At the DFT (r2SCAN) level, orthorhombic HfCuNaTe2S [Cmcm] shows an occupied Te 5p band center relative to the valence band maximum of -2.98 eV, a per-atom electron population of the occupied S(3p) states of 4.9 and an occupied S 3p band center relative to the valence band maximum of -4.33 eV. According to DFT (r2SCAN), tetragonal TiLa4N5 [I4] has a ρ × λ (worst axis) of 39.1 ×10⁻¹⁶ Ω m². At the DFT (r2SCAN) level, rhombohedral CrScN2 [R-3m] shows an average Bader charge of Sc of 1.86 e, an average Bader charge of Cr of 1.59 e and an average Bader charge of N of -1.73 e. At the r2SCAN+rVV10 level, rhombohedral Au3Rb8Br4Cl [R-3m] shows a Bader volume averaged over Rb sites of 29.4 Å^3, a Bader volume averaged over Au sites of 51.8 Å^3, a Bader volume averaged over Br sites of 48.6 Å^3 and a Bader volume averaged over Cl sites of 42.4 Å^3. According to hybrid DFT (HSE06), Na2InCrSe4 [P2/m] has a computed minimum direct band gap of 1.94 eV. According to DFT (r2SCAN), Ba2Ir2As2N [P-1] has an Ir–N nearest-neighbor distance of 1.87 Å, an Ir–As nearest-neighbor distance of 2.44 Å and a Ba–N nearest-neighbor distance of 2.89 Å. According to r2SCAN+rVV10, monoclinic BiY4TeSe2 [P2/m] has an Y–Se nearest-neighbor distance of 2.86 Å, an Y–Bi nearest-neighbor distance of 3.09 Å and an Y–Te nearest-neighbor distance of 3.12 Å. According to r2SCAN+rVV10, orthorhombic Sn2PbPo3 [Immm] has an average Bader charge of Pb of 0.58 e, an average Bader charge of Sn of 0.53 e and an average Bader charge of Po of -0.55 e.